Calculated properties

- Zr<sub>2</sub>Co<sub>17</sub> (space group R-3m, rhombohedral): DFT-r2SCAN bulk modulus 190 GPa
- Na2UTe2O10 (space group C2/m, monoclinic): r2SCAN+rVV10 bulk modulus 62 GPa
- YPtP (space group P-6m2, hexagonal): DFT-r2SCAN bulk modulus 137 GPa
- ZrPtSi (space group Pnma): DFT-PBEsol bulk modulus 201 GPa
- α-bismuth tin oxide (space group Cc, monoclinic): DFT-r2SCAN bulk modulus 117 GPa
- Ti<sub>7</sub>Sn<sub>4</sub> (space group C2/m, monoclinic): r2SCAN+rVV10 bulk modulus 106 GPa
- copper(I) arsenide (space group Pm-3m, cubic): DFT-r2SCAN bulk modulus 139 GPa
- HgCdSbBr (space group Pmma, orthorhombic): r2SCAN+rVV10 bulk modulus 20 GPa
- TiNb<sub>3</sub>O<sub>6</sub> (space group R-3, rhombohedral): DFT-r2SCAN bulk modulus 164 GPa
- Janus SnSeS (space group P3m1): r2SCAN+rVV10 bulk modulus 34 GPa
- Tl2BiTe3 (space group Immm): r2SCAN+rVV10 bulk modulus 37 GPa
- Rb<sub>2</sub>ZnSnSe<sub>4</sub> (space group Fddd, orthorhombic): DFT-r2SCAN bulk modulus 14 GPa
- GdCo12B6 (space group R-3m): DFT-r2SCAN bulk modulus 217 GPa
- V2C (space group P-3m1): r2SCAN+rVV10 bulk modulus 241 GPa
- Ni<sub>2</sub>HfSb (space group P6<sub>3</sub>/mmc, hexagonal): DFT-r2SCAN bulk modulus 165 GPa
- Hf<sub>2</sub>B<sub>3</sub> (space group Cmcm, orthorhombic): DFT-r2SCAN bulk modulus 231 GPa
- ordered Ca<sub>3</sub>Fe<sub>2</sub>Hf<sub>0.25</sub>Zr<sub>1.75</sub>SiO<sub>12</sub> (space group P-1, triclinic): r2SCAN+U bulk modulus 128 GPa
- InNb3O9 (space group C2/c): DFT-r2SCAN bulk modulus 20 GPa
- brannerite-type magnesium metavanadate: r2SCAN+rVV10 bulk modulus 94 GPa
- Y<sub>3</sub>Zr<sub>2</sub>N<sub>4</sub> (space group C2/m, monoclinic): DFT-r2SCAN bulk modulus 160 GPa
- LaCu<sub>8</sub>Al<sub>4</sub> (space group I4/mmm, tetragonal): DFT-r2SCAN bulk modulus 115 GPa
- LiTa3O8 (space group P2): DFT-r2SCAN bulk modulus 140 GPa
- antiperovskite Mn3RhN (space group Pm-3m): DFT-r2SCAN bulk modulus 158 GPa
- YPd<sub>8</sub> (space group I4/mmm, tetragonal): DFT-r2SCAN bulk modulus 159 GPa